compound  symmetry  functional  result
HfMgF$_6$  Fm-3m, no. 225  HSE06  theoretical least direct gap 9.73 eV
PaCsF$_6$  Cmme, no. 67  r2SCAN+rVV10  formation energy -3.92 eV per atom